DFT results

r²SCAN run on perovskite HoScO3 finished: ΔHf = -3.89 eV atom⁻¹